Calculated properties

When the point defect H<sub>i</sub> in hexagonal Al3 C1 Ta5 (P6<sub>3</sub>/mcm, hexagonal) is calculated with r²SCAN, the interstitial hydrogen binding energy is -0.18 eV, the effective volume of one added hydrogen atom is 1.8 Å^3 and the change in total magnetization of the cell upon insertion of one H atom is 0.00 μB.
When the point defect H<sub>i</sub> in hexagonal Mg1 Pd1 Sm1 (P-62m, hexagonal) is calculated with r²SCAN (remark: 4f moments left out), the interstitial hydrogen binding energy is 0.33 eV, the effective volume of one added hydrogen atom is 3.7 Å^3 and the change in total magnetization of the cell upon insertion of one H atom is 0.00 μB.
We ran r²SCAN on the point defect H<sub>i</sub> in orthorhombic Mo1 Ni2 Rh1 (Pmm2, orthorhombic) and found that its interstitial hydrogen binding energy is -0.17 eV, its effective volume of one added hydrogen atom is 2.1 Å^3 and its change in total magnetization of the cell upon insertion of one H atom is 0.00 μB.
We ran PBEsol on the point defect H<sub>i</sub> in hexagonal Al1 B2 (P6/mmm, hexagonal) and found that its interstitial hydrogen binding energy is -1.69 eV, its effective volume of one added hydrogen atom is 4.1 Å^3 and its change in total magnetization of the cell upon insertion of one H atom is 0.00 μB.